Simulation summary

According to PBE0-D3(BJ) on r2SCAN+rVV10 geometries, one H2O molecule in BPSG with an atomic ratio B:P:Si = 3:2:14 (modeled as Si28B6P4O75) (at the limiting constriction of one cell, ringed by 5 Si, 1 B, 1 P and 7 O atoms, centre 2.12 Å from the nearest atom of the unperturbed matrix, nearest contact H–O at 1.91 Å) (remark: not checked against measurements; the glass is a bond-switching model; a lower path may be missing) has an ETS − E_gas for permeation (TS: highest point of the easiest path through the glass, gas: free-gas reference state) of 0.13 eV and a percolation barrier for diffusion through the glass, measured from the deepest site of 0.73 eV. According to r2SCAN on r2SCAN+rVV10 geometries, one H2 molecule in non-crystalline Si4O5N2 (at the bottleneck of one simulation cell, within a ring of 7 Si, 1 N and 6 O, centered 1.79 Å from the nearest atom of the unperturbed glass, shortest contact H···O 2.20 Å) (remark: not checked against measurements; a learned potential made the glass) has an ETS − E_gas for permeation (TS: highest point of the easiest path through the glass, gas: free-gas reference state) of 0.95 eV and a percolation barrier for diffusion through the glass, measured from the deepest site of 0.95 eV. According to r2SCAN+rVV10, one Cl2 molecule in amorphous SiO2 (densified) (at one supercell's bottleneck, ringed by 10 Si and 10 O atoms and centred 2.14 Å from the nearest atom of the empty host, with a closest Cl–O contact of 2.39 Å) (remark: not checked against measurements; the glass is a bond-switching model; for the intact gas, which may also react with the glass) has an ETS − E_gas for permeation (TS: highest point of the easiest path through the glass, gas: free-gas reference state) of 2.79 eV, a percolation barrier for diffusion through the glass, measured from the deepest site of 2.99 eV and a zero-point vibrational energy correction to the permeation barrier height of 0.05 eV. At the rev-vdW-DF2 on r2SCAN+rVV10 geometries level, one HF molecule in porous OSG (SiCOH) with CH3/Si = 2/3 (Si27C18O45H54 cell) (at the bottleneck of one simulation cell, centered 2.56 Å from the nearest atom of the unperturbed glass, shortest guest–host contact H···H 1.92 Å) (remark: not checked against measurements; the glass is a bond-switching model; a lower path may be missing) shows an ETS − E_gas for permeation (TS: highest point of the easiest path through the glass, gas: free-gas reference state) of -0.17 eV and a percolation barrier for diffusion through the glass, measured from the deepest site of 0.36 eV. At the PBE0-D3(BJ) on r2SCAN+rVV10 geometries level, one Cl2 molecule in P2O5-SiO2 glass with an atomic ratio Si:P of 8:1 (model composition Si32P4O74) (at one supercell's bottleneck, ringed by 9 Si and 9 O atoms and centred 1.74 Å from the nearest atom of the empty host, with a closest Cl–O contact of 2.64 Å) (remark: not checked against measurements; the glass is a bond-switching model) shows an ETS − E_gas for permeation (TS: highest point of the easiest path through the glass, gas: free-gas reference state) of 1.62 eV and a percolation barrier for diffusion through the glass, measured from the deepest site of 1.99 eV. At the r2SCAN on r2SCAN+rVV10 geometries level, one HCl molecule in silicon oxycarbide (amorphous, 9 at% C, 0 at% H, model formula Si42C10O64) (at the bottleneck of one simulation cell, within a ring of 10 Si, 1 C and 9 O, centered 2.32 Å from the nearest atom of the unperturbed glass, shortest contact H···O 1.65 Å) (remark: not checked against measurements; the glass is a bond-switching model; for the intact gas, which may also react with the glass; the top is approximate, as no saddle converged) shows an ETS − E_gas for permeation (TS: highest point of the easiest path through the glass, gas: free-gas reference state) of 0.91 eV and a percolation barrier for diffusion through the glass, measured from the deepest site of 1.16 eV. At the r2SCAN+rVV10 level, one CO molecule in hydrogenated amorphous silicon nitride (SiN:H) with 20% H (modelled as Si44N62H26) (at one cell's bottleneck, centred 1.66 Å from the nearest atom of the undisturbed glass, closest contact C to H 2.24 Å) (remark: not checked against measurements; the glass is a bond-switching model; bonds of the glass change; for the intact gas, which may also react with the glass; the gas reacts beyond the saddle) shows an ETS − E_gas for permeation (TS: highest point of the easiest path through the glass, gas: free-gas reference state) of 2.59 eV, a percolation barrier for diffusion through the glass, measured from the deepest site of 2.27 eV and a zero-point vibrational energy correction to the permeation barrier height of 0.07 eV. According to r2SCAN+rVV10, one CO2 molecule in organosilicate glass (SiCOH) with one methyl group to each Si (modelled as Si22C22O33H66) (at one cell's bottleneck, centred 0.97 Å from the nearest atom of the undisturbed glass, closest contact O to H 2.51 Å) (remark: not checked against measurements; the glass is a bond-switching model; a lower path may be missing) has an ETS − E_gas for permeation (TS: highest point of the easiest path through the glass, gas: free-gas reference state) of -0.01 eV, a percolation barrier for diffusion through the glass, measured from the deepest site of 0.42 eV and a zero-point vibrational energy correction to the permeation barrier height of 0.02 eV. At the r2SCAN on r2SCAN+rVV10 geometries level, one CH4 molecule in hydrogenated amorphous silicon carbonitride (a-SiCN:H, 39 at.% H, Si36N22C28H54 cell) (at the bottleneck of one simulation cell, centered 2.11 Å from the nearest atom of the unperturbed glass, shortest guest–host contact H···H 1.95 Å) (remark: not checked against measurements; the glass is a bond-switching model) shows an ETS − E_gas for permeation (TS: highest point of the easiest path through the glass, gas: free-gas reference state) of 0.46 eV and a percolation barrier for diffusion through the glass, measured from the deepest site of 0.55 eV.